DFT results

According to LAK, Al₄Ca (I4/mmm, no. 139) has a computed VBM–CBM gap of 0.00 eV. At the PET-OMat-S (machine-learned potential) level, Cd3MoN4 (Pmn21) (remark: without LO-TO splitting) shows a highest-frequency Γ mode without LO–TO splitting of 817 1/cm. According to DFT-HSE06, CdNb₂C (P6₃/mmc, no. 194) has a ΔHf of -0.47 eV per atom. At the DFT-r2SCAN level, ZnHg₃Te₄ (Amm2, no. 38) (at a pressure of 2 GPa) shows a lattice parameter along the a axis of 4.499 Å, a length of lattice vector b of 9.014 Å, a c lattice constant of 12.72 Å, a ρ of 7.581 g/cm^3, a mean distance to the closest neighbouring atom of 2.713 Å and a minimum distance from Hg to its nearest neighbors of 2.777 Å.